DFT results

Within r2SCAN+rVV10 shifted to the HSE06 gap, Cs5Nb2S4Br9 (space group #71) is found to have a direct absorption edge (α = 1 μm⁻¹) of 3.29 eV, a calculated blueshift of the absorption onset from the bandgap of 0.52 eV, a direct absorption edge (α = 10 μm⁻¹) of 3.82 eV, a direct absorption coefficient at 589 nm of 0.00 per μm and a limiting efficiency of a 0.5-micrometre-thick solar cell based on the direct absorption spectrum of 2.3 %.
cerium monosulfide (CeS) (space group #225) was studied in r²SCAN, where its electronic DOS at the Fermi energy equals 0.85 per eV per atom.
Mg4RuPtSi2 (space group #187) was studied in r²SCAN, where its L* equals 75, its redness (a*) equals -1, its CIELAB b* equals 2 and its C*ab equals 2.
Hf2IrPt5 (space group Pbam) was studied in r²SCAN, where its real permittivity ε′ at 633 nm equals 10 and its optical dielectric constant (imaginary part, 633 nm) equals 26.